Calculated properties

InGa6Sb5As2 [R3m], +1.5% biaxial strain in the (0001) plane
functional: PBEsol
density of states N(E) averaged over approximately E$_{F}$ ± 0.4 eV: 0.062 states/eV per atom
E$_{strained}$ − E$_{unstrained}$: 4.289 meV per atom
mean in-plane stress (negative in compression): 1.692 GPa

W$_{2}$VS$_{4}$Se$_{2}$ [No. 156], AFM, alternating (0001) planes
functional: rev-vdW-DF2
density of states N(E) averaged over approximately E$_{F}$ ± 0.4 eV: 0.220 states/eV per atom
largest local spin magnetic moment μ$_{spin}$: 0.720 Bohr magnetons
energy relative to the ferromagnetically initialized configuration: -1.78 meV per V atom